Computed values

Task: estimate the ωB97X-D3(BJ) result for the transition state of the gas-phase ligand exchange Sn(CH3)4 + GeH4 → SnH(CH3)3 + GeH3CH3 (singlet path).
Answer: Ge-C distance (forming bond) 2.33 Å and Ge-C Mayer bond order (forming bond) 0.51